Calculated properties

The reaction O-AlMeCl* + H → O-AlCl* + CH4 (ligand's removal by a hydrogen atom; following O-H* + AlMe2Cl → O-AlMeCl* + CH4; the grafted Al is bonded to one O and one OH of the surface) on α-cristobalite SiO2(101) slab with 4.9 single Si–OH groups per square nanometer of surface (lateral cell size 1.63 nm²) was studied in HSE06-D3(BJ)//r2SCAN+rVV10 (remark: not checked against measurements), where its energy barrier relative to the adsorbed reactants equals 0.97 eV, its transition-state energy relative to the separated reactants equals 0.94 eV, its ΔE‡_rev (adsorbed products → TS) equals 1.95 eV and its overall kinetic barrier (largest E_later − E_earlier over all pairs of states, counting desorption) equals 0.97 eV.